We ran HISS on Mo on Si's site in 3C-SiC (space group F-43m) (net spin 0 μB at charge +2 and 1 μB at charge +1) (remark: from an extrapolated curve; such barriers missed their lab check, and real ones can be far lower) and found that its ΔE_b for electron capture, q = +2 (classical, from potential energy curves along the configuration coordinate) is 1.99 eV.

We ran DD-r2SCAN on the point defect Pd_Ga in monoclinic gallium sesquioxide (Ga site type: 6 × O at mean 2.00 Å, spin polarization 0 μB at q = +1 and 1 μB at q = 0) (remark: the host also self-traps holes; such barriers missed their lab check, and real ones can be far lower) and found that its classical hole-capture energy barrier from the crossing of the configuration-coordinate curves, initial charge 0 is 0.60 eV and its activation barrier for capture of a hole at charge 0, Marcus model is 0.49 eV.

When Sb on Si's site next to Te on Si's site in diamond cubic Si (space group Fd-3m) (net spin 1 μB at charge +2 and 0 μB at charge +1) is calculated with DD-r2SCAN (remark: it has rearranged away from the named sites; the pair isn't bound at some charges; one vibration describes it poorly; such barriers missed their lab check, and real ones can be far lower), the classical hole-capture energy barrier from the crossing of the configuration-coordinate curves, initial charge +1 is 0.06 eV.

We ran HSE06 on the (Mg_Ga + V_Ga) complex in wurtzite gallium mononitride (total magnetic moment 2 μB for q = 0 and 3 μB for q = -1, metastable configuration at q = 0) (remark: may be a broken-symmetry spin state; the spin is unsure; the carrier changes its orbital on the way; from an extrapolated curve; such barriers missed their lab check, and real ones can be far lower) and found that its classical hole-capture energy barrier from the crossing of the configuration-coordinate curves, initial charge -1 is 0.14 eV.

We ran r2SCAN on Al on Hf's site next to Al on Hf's site in monoclinic HfO2 (space group P21/c) (net spin 1 μB at charge -1 and 0 μB at charge -2, in a metastable form at charge -1) (remark: one charge is never the lowest (negative U); the host also self-traps holes; from an extrapolated curve; such barriers missed their lab check, and real ones can be far lower) and found that its classical hole-capture energy barrier from the crossing of the configuration-coordinate curves, initial charge -2 is 0.03 eV and its activation barrier for capture of a hole at charge -2, Marcus model is 0.07 eV.

When the point defect Tc_Al in sapphire (aluminum(III) oxide) (total magnetic moment 1 μB for q = -1 and 0 μB for q = -2) is calculated with r2SCAN (remark: a lower electronic state was found; such barriers missed their lab check, and real ones can be far lower), the ΔE_b for electron capture, q = -1 (classical, from potential energy curves along the configuration coordinate) is 0.00 eV and the activation barrier for capture of an electron at charge -1, Marcus model is 0.00 eV.